Computed values

| Formula | Symmetry | System | Functional | Result |
|---|---|---|---|---|
| tetragonal As$_{4}$CdPb$_{2}$Zn | No. 82 | temperature: 300, mass of: Pb, mass: 118.7 | Boltzmann equation in r2SCAN+rVV10, with Pb's mass set to 118.7 | average frequency-normalised phonon broadening at room temperature from Boltzmann transport in r2SCAN with a modified mass for one element 1.31 %; relative coherence contribution to the lattice thermal conductivity at room temperature (BTE, r2SCAN, one element's mass changed) 1.10 %; four-phonon scattering fraction for heat-carrying modes at room temperature from the Boltzmann transport equation with r2SCAN and an altered atomic mass for one element 20.4 %; mean free path Λ$_{50}$ at which the normalized cumulative κ$_{lat}$ reaches 0.5 (r²SCAN BTE, one element's mass modified, T = 300 K) 198.6 nm |
| NiPtF6 | R-3 | temperature: 300, mass of: Pt, mass: 95.6 | Boltzmann equation in r2SCAN, with Pt's mass set to 95.6 | average frequency-normalised phonon broadening at room temperature from Boltzmann transport in r2SCAN with a modified mass for one element 2.20 %; relative coherence contribution to the lattice thermal conductivity at room temperature (BTE, r2SCAN, one element's mass changed) 3.00 %; four-phonon scattering fraction for heat-carrying modes at room temperature from the Boltzmann transport equation with r2SCAN and an altered atomic mass for one element 8.0 %; mean free path Λ$_{50}$ at which the normalized cumulative κ$_{lat}$ reaches 0.5 (r²SCAN BTE, one element's mass modified, T = 300 K) 34.9 nm |
| orthorhombic CoO$_{6}$Pt$_{3}$ | No. 65 | temperature: 300, mass of: Co, mass: 236.0 | Boltzmann equation in r2SCAN, with Co's mass set to 236 | average frequency-normalised phonon broadening at room temperature from Boltzmann transport in r2SCAN with a modified mass for one element 0.96 %; relative coherence contribution to the lattice thermal conductivity at room temperature (BTE, r2SCAN, one element's mass changed) 1.08 %; four-phonon scattering fraction for heat-carrying modes at room temperature from the Boltzmann transport equation with r2SCAN and an altered atomic mass for one element 7.7 %; mean free path Λ$_{50}$ at which the normalized cumulative κ$_{lat}$ reaches 0.5 (r²SCAN BTE, one element's mass modified, T = 300 K) 31.5 nm |
| orthorhombic MgO$_{3}$V | No. 63 | temperature: 300, mass of: Mg, mass: 182.4 | Boltzmann equation in r2SCAN, with Mg's mass set to 182.4 | average frequency-normalised phonon broadening at room temperature from Boltzmann transport in r2SCAN with a modified mass for one element 2.17 %; relative coherence contribution to the lattice thermal conductivity at room temperature (BTE, r2SCAN, one element's mass changed) 2.54 %; four-phonon scattering fraction for heat-carrying modes at room temperature from the Boltzmann transport equation with r2SCAN and an altered atomic mass for one element 10.8 %; mean free path Λ$_{50}$ at which the normalized cumulative κ$_{lat}$ reaches 0.5 (r²SCAN BTE, one element's mass modified, T = 300 K) 51.9 nm |
| monoclinic CdHg$_{2}$S$_{3}$ | No. 9 | temperature: 300, mass of: Hg, mass: 112.4 | Boltzmann equation in r2SCAN+rVV10, with Hg's mass set to 112.4 | average frequency-normalised phonon broadening at room temperature from Boltzmann transport in r2SCAN with a modified mass for one element 9.34 % |
| Y4AuTe3 | R-3m | temperature: 300, mass of: Au, mass: 127.6 | Boltzmann equation in r2SCAN+rVV10, with Au's mass set to 127.6 | average frequency-normalised phonon broadening at room temperature from Boltzmann transport in r2SCAN with a modified mass for one element 1.48 %; relative coherence contribution to the lattice thermal conductivity at room temperature (BTE, r2SCAN, one element's mass changed) 6.90 %; four-phonon scattering fraction for heat-carrying modes at room temperature from the Boltzmann transport equation with r2SCAN and an altered atomic mass for one element 11.2 %; mean free path Λ$_{50}$ at which the normalized cumulative κ$_{lat}$ reaches 0.5 (r²SCAN BTE, one element's mass modified, T = 300 K) 17.2 nm |
| orthorhombic Ba$_{3}$NaO$_{21}$Ta$_{3}$Ti$_{5}$ | No. 36 | temperature: 300, mass of: Na, mass: 6.9 | Boltzmann equation in r2SCAN, with Na's mass set to 6.9 | average frequency-normalised phonon broadening at room temperature from Boltzmann transport in r2SCAN with a modified mass for one element 6.82 %; relative coherence contribution to the lattice thermal conductivity at room temperature (BTE, r2SCAN, one element's mass changed) 67.85 %; four-phonon scattering fraction for heat-carrying modes at room temperature from the Boltzmann transport equation with r2SCAN and an altered atomic mass for one element 16.3 %; mean free path Λ$_{50}$ at which the normalized cumulative κ$_{lat}$ reaches 0.5 (r²SCAN BTE, one element's mass modified, T = 300 K) 14.3 nm |
| rhombohedral CrO$_{6}$Sc$_{3}$ | No. 148 | temperature: 300, mass of: Cr, mass: 192.2 | Boltzmann equation in r2SCAN, with Cr's mass set to 192.2 | average frequency-normalised phonon broadening at room temperature from Boltzmann transport in r2SCAN with a modified mass for one element 1.10 %; relative coherence contribution to the lattice thermal conductivity at room temperature (BTE, r2SCAN, one element's mass changed) 3.66 %; four-phonon scattering fraction for heat-carrying modes at room temperature from the Boltzmann transport equation with r2SCAN and an altered atomic mass for one element 2.0 %; mean free path Λ$_{50}$ at which the normalized cumulative κ$_{lat}$ reaches 0.5 (r²SCAN BTE, one element's mass modified, T = 300 K) 133.6 nm |
| orthorhombic F$_{3}$NaPd | No. 62 | temperature: 300, mass of: Na, mass: 1.0 | Boltzmann equation in r2SCAN, with Na's mass set to 1 | average frequency-normalised phonon broadening at room temperature from Boltzmann transport in r2SCAN with a modified mass for one element 15.31 % |
| Ba3Cr2Se6 | R-3c | temperature: 300, mass of: Ba, mass: 226.0 | Boltzmann equation in r2SCAN, with Ba's mass set to 226 | average frequency-normalised phonon broadening at room temperature from Boltzmann transport in r2SCAN with a modified mass for one element 2.33 %; relative coherence contribution to the lattice thermal conductivity at room temperature (BTE, r2SCAN, one element's mass changed) 13.20 %; four-phonon scattering fraction for heat-carrying modes at room temperature from the Boltzmann transport equation with r2SCAN and an altered atomic mass for one element 4.8 %; mean free path Λ$_{50}$ at which the normalized cumulative κ$_{lat}$ reaches 0.5 (r²SCAN BTE, one element's mass modified, T = 300 K) 24.7 nm |
| Sc2SiS | R-3m | temperature: 300, grain: 20, mass of: S, mass: 128.0 | Boltzmann equation in r2SCAN, with S's mass set to 128 | average frequency-normalised phonon broadening at room temperature from Boltzmann transport in r2SCAN with a modified mass for one element 0.83 %; relative coherence contribution to the lattice thermal conductivity at room temperature (BTE, r2SCAN, one element's mass changed) 1.03 %; four-phonon scattering fraction for heat-carrying modes at room temperature from the Boltzmann transport equation with r2SCAN and an altered atomic mass for one element 6.6 %; mean free path Λ$_{50}$ at which the normalized cumulative κ$_{lat}$ reaches 0.5 (r²SCAN BTE, one element's mass modified, T = 300 K) 24.7 nm |
| orthorhombic Cd$_{3}$MnTe$_{4}$ | No. 25 | temperature: 300, mass of: Cd, mass: 24.3 | Boltzmann equation in r2SCAN, with Cd's mass set to 24.3 | average frequency-normalised phonon broadening at room temperature from Boltzmann transport in r2SCAN with a modified mass for one element 1.62 %; relative coherence contribution to the lattice thermal conductivity at room temperature (BTE, r2SCAN, one element's mass changed) 1.10 %; four-phonon scattering fraction for heat-carrying modes at room temperature from the Boltzmann transport equation with r2SCAN and an altered atomic mass for one element 25.5 %; mean free path Λ$_{50}$ at which the normalized cumulative κ$_{lat}$ reaches 0.5 (r²SCAN BTE, one element's mass modified, T = 300 K) 216.1 nm |
| trigonal Bi$_{2}$CaMn$_{2}$ | No. 164 | temperature: 300, mass of: Bi, mass: 74.9 | Boltzmann equation in r2SCAN, with Bi's mass set to 74.9 | average frequency-normalised phonon broadening at room temperature from Boltzmann transport in r2SCAN with a modified mass for one element 1.73 %; relative coherence contribution to the lattice thermal conductivity at room temperature (BTE, r2SCAN, one element's mass changed) 3.41 %; four-phonon scattering fraction for heat-carrying modes at room temperature from the Boltzmann transport equation with r2SCAN and an altered atomic mass for one element 9.6 %; mean free path Λ$_{50}$ at which the normalized cumulative κ$_{lat}$ reaches 0.5 (r²SCAN BTE, one element's mass modified, T = 300 K) 24.4 nm |
| scheelite-type GdO$_{4}$V | - | temperature: 300, mass of: V, mass: 92.9 | Boltzmann equation in r2SCAN, with V's mass set to 92.9 | average frequency-normalised phonon broadening at room temperature from Boltzmann transport in r2SCAN with a modified mass for one element 1.66 %; relative coherence contribution to the lattice thermal conductivity at room temperature (BTE, r2SCAN, one element's mass changed) 4.68 %; four-phonon scattering fraction for heat-carrying modes at room temperature from the Boltzmann transport equation with r2SCAN and an altered atomic mass for one element 3.0 %; mean free path Λ$_{50}$ at which the normalized cumulative κ$_{lat}$ reaches 0.5 (r²SCAN BTE, one element's mass modified, T = 300 K) 31.0 nm |
| trigonal HgMgSSe | No. 156 | temperature: 300, mass of: Hg, mass: 112.4 | Boltzmann equation in r2SCAN+rVV10, with Hg's mass set to 112.4 | average frequency-normalised phonon broadening at room temperature from Boltzmann transport in r2SCAN with a modified mass for one element 8.15 % |
| rhombohedral AsHgInSe | No. 160 | temperature: 300, mass of: Hg, mass: 114.8 | Boltzmann equation in r2SCAN, with Hg's mass set to 114.8 | average frequency-normalised phonon broadening at room temperature from Boltzmann transport in r2SCAN with a modified mass for one element 5.10 %; relative coherence contribution to the lattice thermal conductivity at room temperature (BTE, r2SCAN, one element's mass changed) 3.90 %; four-phonon scattering fraction for heat-carrying modes at room temperature from the Boltzmann transport equation with r2SCAN and an altered atomic mass for one element 39.2 %; mean free path Λ$_{50}$ at which the normalized cumulative κ$_{lat}$ reaches 0.5 (r²SCAN BTE, one element's mass modified, T = 300 K) 17.3 nm |
| rhombohedral BaP$_{2}$Sn$_{2}$ | No. 166 | temperature: 300, mass of: P, mass: 119.0 | Boltzmann equation in r2SCAN+rVV10, with P's mass set to 119 | average frequency-normalised phonon broadening at room temperature from Boltzmann transport in r2SCAN with a modified mass for one element 1.13 %; relative coherence contribution to the lattice thermal conductivity at room temperature (BTE, r2SCAN, one element's mass changed) 3.13 %; four-phonon scattering fraction for heat-carrying modes at room temperature from the Boltzmann transport equation with r2SCAN and an altered atomic mass for one element 7.5 %; mean free path Λ$_{50}$ at which the normalized cumulative κ$_{lat}$ reaches 0.5 (r²SCAN BTE, one element's mass modified, T = 300 K) 14.8 nm |
| tetragonal MgMnTe$_{2}$ | No. 115 | temperature: 300, mass of: Mn, mass: 127.6 | Boltzmann equation in r2SCAN, with Mn's mass set to 127.6 | average frequency-normalised phonon broadening at room temperature from Boltzmann transport in r2SCAN with a modified mass for one element 1.08 %; relative coherence contribution to the lattice thermal conductivity at room temperature (BTE, r2SCAN, one element's mass changed) 0.66 %; four-phonon scattering fraction for heat-carrying modes at room temperature from the Boltzmann transport equation with r2SCAN and an altered atomic mass for one element 20.2 %; mean free path Λ$_{50}$ at which the normalized cumulative κ$_{lat}$ reaches 0.5 (r²SCAN BTE, one element's mass modified, T = 300 K) 145.0 nm |
| spinel CoCr$_{2}$O$_{4}$ | - | temperature: 300, mass of: Cr, mass: 69.7 | Boltzmann equation in r2SCAN, with Cr's mass set to 69.7 | average frequency-normalised phonon broadening at room temperature from Boltzmann transport in r2SCAN with a modified mass for one element 0.49 %; relative coherence contribution to the lattice thermal conductivity at room temperature (BTE, r2SCAN, one element's mass changed) 1.12 %; four-phonon scattering fraction for heat-carrying modes at room temperature from the Boltzmann transport equation with r2SCAN and an altered atomic mass for one element 3.8 %; mean free path Λ$_{50}$ at which the normalized cumulative κ$_{lat}$ reaches 0.5 (r²SCAN BTE, one element's mass modified, T = 300 K) 218.6 nm |
| trigonal HfInNTi | No. 164 | temperature: 300, mass of: Hf, mass: 47.9 | Boltzmann equation in r2SCAN, with Hf's mass set to 47.9 | average frequency-normalised phonon broadening at room temperature from Boltzmann transport in r2SCAN with a modified mass for one element 0.64 %; relative coherence contribution to the lattice thermal conductivity at room temperature (BTE, r2SCAN, one element's mass changed) 0.50 %; four-phonon scattering fraction for heat-carrying modes at room temperature from the Boltzmann transport equation with r2SCAN and an altered atomic mass for one element 7.9 %; mean free path Λ$_{50}$ at which the normalized cumulative κ$_{lat}$ reaches 0.5 (r²SCAN BTE, one element's mass modified, T = 300 K) 32.1 nm |
| Hf4PdC3 | P63/mmc | temperature: 300, grain: 20, mass of: Pd, mass: 4.0 | Boltzmann equation in r2SCAN+rVV10, with Pd's mass set to 4 | average frequency-normalised phonon broadening at room temperature from Boltzmann transport in r2SCAN with a modified mass for one element 0.76 %; relative coherence contribution to the lattice thermal conductivity at room temperature (BTE, r2SCAN, one element's mass changed) 0.37 %; four-phonon scattering fraction for heat-carrying modes at room temperature from the Boltzmann transport equation with r2SCAN and an altered atomic mass for one element 6.7 %; mean free path Λ$_{50}$ at which the normalized cumulative κ$_{lat}$ reaches 0.5 (r²SCAN BTE, one element's mass modified, T = 300 K) 62.7 nm |
| tetragonal In$_{2}$PbTe | No. 122 | temperature: 300, mass of: Pb, mass: 118.7 | Boltzmann equation in r2SCAN+rVV10, with Pb's mass set to 118.7 | average frequency-normalised phonon broadening at room temperature from Boltzmann transport in r2SCAN with a modified mass for one element 3.84 %; relative coherence contribution to the lattice thermal conductivity at room temperature (BTE, r2SCAN, one element's mass changed) 7.17 %; four-phonon scattering fraction for heat-carrying modes at room temperature from the Boltzmann transport equation with r2SCAN and an altered atomic mass for one element 34.9 %; mean free path Λ$_{50}$ at which the normalized cumulative κ$_{lat}$ reaches 0.5 (r²SCAN BTE, one element's mass modified, T = 300 K) 31.6 nm |
| K2MnSe2 | Ibam | temperature: 300, mass of: K, mass: 133.0 | Boltzmann equation in r2SCAN, with K's mass set to 133 | average frequency-normalised phonon broadening at room temperature from Boltzmann transport in r2SCAN with a modified mass for one element 3.61 %; relative coherence contribution to the lattice thermal conductivity at room temperature (BTE, r2SCAN, one element's mass changed) 10.77 %; four-phonon scattering fraction for heat-carrying modes at room temperature from the Boltzmann transport equation with r2SCAN and an altered atomic mass for one element 12.9 %; mean free path Λ$_{50}$ at which the normalized cumulative κ$_{lat}$ reaches 0.5 (r²SCAN BTE, one element's mass modified, T = 300 K) 15.3 nm |
| orthorhombic HLaSi | No. 63 | temperature: 300, mass of: Si, mass: 72.6 | Boltzmann equation in r2SCAN, with Si's mass set to 72.6 | average frequency-normalised phonon broadening at room temperature from Boltzmann transport in r2SCAN with a modified mass for one element 0.65 %; relative coherence contribution to the lattice thermal conductivity at room temperature (BTE, r2SCAN, one element's mass changed) 0.58 %; four-phonon scattering fraction for heat-carrying modes at room temperature from the Boltzmann transport equation with r2SCAN and an altered atomic mass for one element 7.8 %; mean free path Λ$_{50}$ at which the normalized cumulative κ$_{lat}$ reaches 0.5 (r²SCAN BTE, one element's mass modified, T = 300 K) 54.3 nm |
| HgGaSbTe | Pmn21 | temperature: 300, grain: 20, mass of: Hg, mass: 69.7 | Boltzmann equation in r2SCAN+rVV10, with Hg's mass set to 69.7 | average frequency-normalised phonon broadening at room temperature from Boltzmann transport in r2SCAN with a modified mass for one element 2.66 %; relative coherence contribution to the lattice thermal conductivity at room temperature (BTE, r2SCAN, one element's mass changed) 4.19 %; four-phonon scattering fraction for heat-carrying modes at room temperature from the Boltzmann transport equation with r2SCAN and an altered atomic mass for one element 32.6 %; mean free path Λ$_{50}$ at which the normalized cumulative κ$_{lat}$ reaches 0.5 (r²SCAN BTE, one element's mass modified, T = 300 K) 22.1 nm |
| tetragonal CdCu$_{6}$Fe$_{2}$S$_{12}$Sn$_{3}$ | No. 82 | temperature: 300, mass of: Cd, mass: 65.4 | Boltzmann equation in r2SCAN, with Cd's mass set to 65.4 | average frequency-normalised phonon broadening at room temperature from Boltzmann transport in r2SCAN with a modified mass for one element 2.75 %; relative coherence contribution to the lattice thermal conductivity at room temperature (BTE, r2SCAN, one element's mass changed) 4.17 %; four-phonon scattering fraction for heat-carrying modes at room temperature from the Boltzmann transport equation with r2SCAN and an altered atomic mass for one element 17.2 %; mean free path Λ$_{50}$ at which the normalized cumulative κ$_{lat}$ reaches 0.5 (r²SCAN BTE, one element's mass modified, T = 300 K) 137.3 nm |
| tetragonal PdS | No. 131 | temperature: 300, mass of: S, mass: 79.0 | Boltzmann equation in r2SCAN, with S's mass set to 79 | average frequency-normalised phonon broadening at room temperature from Boltzmann transport in r2SCAN with a modified mass for one element 0.46 %; relative coherence contribution to the lattice thermal conductivity at room temperature (BTE, r2SCAN, one element's mass changed) 0.29 %; four-phonon scattering fraction for heat-carrying modes at room temperature from the Boltzmann transport equation with r2SCAN and an altered atomic mass for one element 8.8 %; mean free path Λ$_{50}$ at which the normalized cumulative κ$_{lat}$ reaches 0.5 (r²SCAN BTE, one element's mass modified, T = 300 K) 93.8 nm |
| monoclinic Hg$_{2}$Se$_{3}$Zn | No. 9 | temperature: 300, mass of: Hg, mass: 112.4 | Boltzmann equation in r2SCAN+rVV10, with Hg's mass set to 112.4 | average frequency-normalised phonon broadening at room temperature from Boltzmann transport in r2SCAN with a modified mass for one element 10.25 % |
| tetragonal FeO$_{4}$Sr | No. 88 | temperature: 300, mass of: Fe, mass: 101.1 | Boltzmann equation in r2SCAN, with Fe's mass set to 101.1 | average frequency-normalised phonon broadening at room temperature from Boltzmann transport in r2SCAN with a modified mass for one element 3.91 %; relative coherence contribution to the lattice thermal conductivity at room temperature (BTE, r2SCAN, one element's mass changed) 17.69 %; four-phonon scattering fraction for heat-carrying modes at room temperature from the Boltzmann transport equation with r2SCAN and an altered atomic mass for one element 14.5 %; mean free path Λ$_{50}$ at which the normalized cumulative κ$_{lat}$ reaches 0.5 (r²SCAN BTE, one element's mass modified, T = 300 K) 6.5 nm |
| rhombohedral As$_{6}$O$_{24}$SrZr$_{4}$ | No. 148 | temperature: 300, mass of: Sr, mass: 9.0 | Boltzmann equation in r2SCAN, with Sr's mass set to 9 | average frequency-normalised phonon broadening at room temperature from Boltzmann transport in r2SCAN with a modified mass for one element 8.03 % |
| rhombohedral Gd$_{2}$I$_{2}$Sn | No. 166 | temperature: 300, mass of: Sn, mass: 12.0 | Boltzmann equation in r2SCAN+rVV10, with Sn's mass set to 12 | average frequency-normalised phonon broadening at room temperature from Boltzmann transport in r2SCAN with a modified mass for one element 1.10 %; relative coherence contribution to the lattice thermal conductivity at room temperature (BTE, r2SCAN, one element's mass changed) 1.39 %; four-phonon scattering fraction for heat-carrying modes at room temperature from the Boltzmann transport equation with r2SCAN and an altered atomic mass for one element 14.0 %; mean free path Λ$_{50}$ at which the normalized cumulative κ$_{lat}$ reaches 0.5 (r²SCAN BTE, one element's mass modified, T = 300 K) 31.7 nm |
| tetragonal EuGeLi$_{2}$S$_{4}$ | No. 121 | temperature: 300, mass of: Eu, mass: 61.7 | Boltzmann equation in r2SCAN, with Eu's mass set to 61.7 | average frequency-normalised phonon broadening at room temperature from Boltzmann transport in r2SCAN with a modified mass for one element 1.91 %; relative coherence contribution to the lattice thermal conductivity at room temperature (BTE, r2SCAN, one element's mass changed) 4.79 %; four-phonon scattering fraction for heat-carrying modes at room temperature from the Boltzmann transport equation with r2SCAN and an altered atomic mass for one element 7.8 %; mean free path Λ$_{50}$ at which the normalized cumulative κ$_{lat}$ reaches 0.5 (r²SCAN BTE, one element's mass modified, T = 300 K) 17.0 nm |